low-density non-crystalline InGaZnO₄ (mass density 5.24 g/cm³), mean spectrum of 8 random O atoms, defect-free quenched configuration #1, spectral broadening 1 eV, measured ZnO peak used as the energy calibration standard
functional: LAK with a full core hole on r²SCAN geometries
remark: not checked against measurements; a learned potential made the glass
oxygen K-edge photoabsorption cross section at peak 1 of 2: 0.90 Mb
maximum cross-section σ_max of O K-edge absorption peak 2 of 2: 0.59 Mb

amorphous In-Ga-Zn oxide (In:Ga:Zn = 2:1:2), O atom (neighbours Ga at 1.93 Å (which has 4 O), Zn at 1.98 Å (4 O), Zn at 1.99 Å (5 O), In at 2.17 Å (6 O); 2.52 Å from the defect) at an O vacancy (charge 0; the missing O was bonded to 1 In, 1 Ga and 2 Zn; nearest metals Zn at 1.5 Å, Ga at 1.7 Å, In at 1.9 Å, Zn at 2.6 Å and Zn at 3.6 Å), 1 eV broadening, energy scale calibrated to ZnO's measured peak
functional: LAK with a full core hole on r²SCAN geometries
remark: not checked against measurements; a learned potential made the glass
oxygen K-edge photoabsorption cross section at peak 1 of 2: 1.06 Mb
maximum cross-section σ_max of O K-edge absorption peak 2 of 2: 0.39 Mb

amorphous 1:3:2 indium-gallium-zinc oxide, O atom (neighbours Ga at 1.96 Å (which has 5 O), Zn at 1.97 Å (4 O), Zn at 1.98 Å (5 O), Zn at 2.06 Å (4 O); 3.55 Å from the defect) at an O vacancy (charge 0; the missing O was bonded to 1 In, 1 Ga and 2 Zn; nearest metals Ga at 1.4 Å, Zn at 1.4 Å, In at 2.5 Å, Zn at 2.7 Å and Zn at 3.4 Å), broadening width 1 eV, energies corrected to reproduce the experimental peak in ZnO
functional: LAK with a full core hole on r²SCAN geometries
remark: not checked against measurements; a learned potential made the glass
oxygen K-edge photoabsorption cross section at peak 1 of 2: 0.99 Mb
maximum cross-section σ_max of O K-edge absorption peak 2 of 2: 0.78 Mb

Ga₂O₃ (amorphous), O atom (neighbours Ga at 1.89 Å (which has 5 O), Ga at 1.90 Å (4 O), Ga at 1.93 Å (4 O); 3.84 Å from the defect) at an O vacancy (charge +2; the missing O was bonded to 3 Ga; nearest metals Ga at 1.7 Å, Ga at 2.0 Å, Ga at 2.0 Å, Ga at 3.0 Å and Ga at 3.5 Å), broadening width 1 eV, energies corrected to reproduce the experimental peak in ZnO
functional: r²SCAN with half a core hole
remark: not checked against measurements; a learned potential made the glass; includes a lasting rearrangement of the glass
oxygen K-edge photoabsorption cross section at peak 1 of 3: 1.40 Mb
maximum cross-section σ_max of O K-edge absorption peak 2 of 3: 0.98 Mb
σ_peak (O K-edge XAS, peak 3 of 3): 1.03 Mb

amorphous ternary oxide containing indium and gallium in a mole ratio of 1 to 1, O atom (neighbours Ga at 1.87 Å (which has 5 O), Ga at 1.89 Å (5 O), In at 2.07 Å (5 O); 3.64 Å from the defect) at an O vacancy (charge +2; the missing O was bonded to 3 In; nearest metals In at 1.9 Å, In at 2.3 Å, In at 2.4 Å, In at 3.1 Å and Ga at 3.2 Å), broadening width 1 eV, energies corrected to reproduce the experimental peak in ZnO
functional: r²SCAN with half a core hole
remark: not checked against measurements; a learned potential made the glass
oxygen K-edge photoabsorption cross section at peak 1 of 3: 0.89 Mb
maximum cross-section σ_max of O K-edge absorption peak 2 of 3: 0.84 Mb
σ_peak (O K-edge XAS, peak 3 of 3): 0.84 Mb

amorphous 4:2:3 indium-gallium-zinc oxide, O atom (neighbours In at 2.03 Å (which has 6 O), In at 2.07 Å (5 O), In at 2.08 Å (5 O)), defect-free quenched configuration #1, spectral broadening 1 eV, measured ZnO peak used as the energy calibration standard
functional: r²SCAN with half a core hole
remark: not checked against measurements; a learned potential made the glass
oxygen K-edge photoabsorption cross section at peak 1 of 2: 1.06 Mb
maximum cross-section σ_max of O K-edge absorption peak 2 of 2: 0.83 Mb

amorphous 10:1:1 indium-gallium-zinc oxide, O atom (neighbours In at 2.08 Å (which has 4 O), Zn at 2.09 Å (5 O), In at 2.11 Å (5 O), In at 2.52 Å (6 O)), defect-free quenched configuration #3, spectral broadening 1 eV, measured ZnO peak used as the energy calibration standard
functional: r²SCAN with a full core hole
remark: not checked against measurements; a learned potential made the glass
oxygen K-edge photoabsorption cross section at peak 1 of 4: 0.96 Mb
maximum cross-section σ_max of O K-edge absorption peak 2 of 4: 0.87 Mb
σ_peak (O K-edge XAS, peak 3 of 4): 0.85 Mb
O K-edge absorption cross section at the 4th of 4 peaks: 0.45 Mb

amorphous 1:1:4 indium-gallium-zinc oxide, O atom (neighbours Ga at 1.84 Å (which has 3 O), Zn at 1.96 Å (4 O), In at 2.07 Å (6 O); 3.0 Å from the defect) at an O vacancy (charge 0; the missing O was bonded to 1 Ga and 2 Zn; nearest metals Zn at 1.5 Å, Ga at 1.6 Å, Zn at 1.8 Å, Zn at 3.4 Å and In at 3.6 Å), broadening width 1 eV, energies corrected to reproduce the experimental peak in ZnO
functional: r²SCAN with half a core hole
remark: not checked against measurements; a learned potential made the glass
oxygen K-edge photoabsorption cross section at peak 1 of 2: 0.82 Mb
maximum cross-section σ_max of O K-edge absorption peak 2 of 2: 0.88 Mb

amorphous In-Ga-Zn oxide (In:Ga:Zn = 2:2:1), O atom (neighbours Zn at 1.94 Å (which has 4 O), In at 2.14 Å (6 O), In at 2.22 Å (5 O), Ga at 2.24 Å (5 O)), defect-free, quenched sample 1, 1 eV broadening, energy scale calibrated to ZnO's measured peak
functional: r²SCAN with a full core hole
remark: not checked against measurements; a learned potential made the glass
oxygen K-edge photoabsorption cross section at peak 1 of 4: 0.95 Mb
maximum cross-section σ_max of O K-edge absorption peak 2 of 4: 0.83 Mb
σ_peak (O K-edge XAS, peak 3 of 4): 0.80 Mb
O K-edge absorption cross section at the 4th of 4 peaks: 0.34 Mb

amorphous In-Ga-Zn oxide (In:Ga:Zn = 3:1:1), O atom (neighbours Ga at 1.88 Å (which has 4 O), Zn at 2.17 Å (4 O), In at 2.20 Å (6 O), In at 2.23 Å (5 O); 2.69 Å from the defect) at an O vacancy (charge +2; the missing O was bonded to 3 In and 1 Ga; nearest metals Ga at 2.1 Å, In at 2.5 Å, In at 2.5 Å, In at 2.7 Å and In at 3.3 Å), 1 eV broadening, energy scale calibrated to ZnO's measured peak
functional: LAK with a full core hole on r²SCAN geometries
remark: not checked against measurements; a learned potential made the glass
oxygen K-edge photoabsorption cross section at peak 1 of 3: 1.00 Mb
maximum cross-section σ_max of O K-edge absorption peak 2 of 3: 0.76 Mb
σ_peak (O K-edge XAS, peak 3 of 3): 0.38 Mb

amorphous 1:3:6 indium-gallium-zinc oxide, O atom (neighbours Ga at 1.76 Å (which has 3 O), In at 2.08 Å (5 O), Zn at 2.11 Å (4 O); 3.23 Å from the defect) at an O vacancy (charge +2; the missing O was bonded to 2 Ga and 2 Zn; nearest metals Zn at 2.4 Å, Ga at 2.4 Å, Zn at 2.5 Å, Ga at 3.0 Å and Zn at 3.1 Å), broadening width 1 eV, energies corrected to reproduce the experimental peak in ZnO
functional: r²SCAN with half a core hole
remark: not checked against measurements; a learned potential made the glass
oxygen K-edge photoabsorption cross section at peak 1 of 4: 0.97 Mb
maximum cross-section σ_max of O K-edge absorption peak 2 of 4: 0.87 Mb
σ_peak (O K-edge XAS, peak 3 of 4): 0.80 Mb
O K-edge absorption cross section at the 4th of 4 peaks: 0.52 Mb

amorphous 5:1:3 indium-gallium-zinc oxide, O atom (neighbours Ga at 1.90 Å (which has 5 O), Zn at 2.16 Å (4 O), In at 2.16 Å (5 O), Zn at 2.17 Å (5 O); 2.49 Å from the defect) at an O vacancy (charge +2; the missing O was bonded to 3 In and 1 Ga; nearest metals In at 2.3 Å, In at 2.3 Å, Ga at 2.5 Å, In at 2.6 Å and In at 3.4 Å), broadening width 1 eV, energies corrected to reproduce the experimental peak in ZnO
functional: r²SCAN with half a core hole
remark: not checked against measurements; a learned potential made the glass
oxygen K-edge photoabsorption cross section at peak 1 of 2: 1.29 Mb
maximum cross-section σ_max of O K-edge absorption peak 2 of 2: 0.67 Mb